Calculated properties

We ran HISS on a C dangling bond (backed by three Si) with added SH near the interface of SiO2 on the polar faces of 4H-SiC (0.9 Å from the SiO2/4H-SiC(000-1) C-face interface (interface 2), on the 4H-SiC side) (remark: one site in one model; the site was built around H, so may be tight; a lower structure may be missing; not checked against measurements) and found that its passivation reaction energy (negative if exothermic) exchanging atoms with orthorhombic S8 and H2 molecules (Fermi level at mid-gap of 4H-SiC) is -0.45 eV and its passivation reaction energy (negative if exothermic) from H2S, releasing 1/2 H2 (Fermi level at mid-gap of 4H-SiC) is 0.05 eV.
When a Si dangling bond (backed by three O) with added SH near the interface of SiO2 on Si(001) (distance from interface 1 into the amorphous SiO2: 3.1 Å) is calculated with HISS (remark: one site in one model; the site was built around H, so may be tight; a lower structure may be missing; not checked against measurements), the passivation reaction energy (negative if exothermic) exchanging atoms with orthorhombic S8 and H2 molecules (Fermi level at mid-gap of Si) is -2.91 eV and the energy change on passivation by H2S, giving off 1/2 H2, with the Fermi level at the centre of the silicon band gap (negative if energy is released) is -2.41 eV.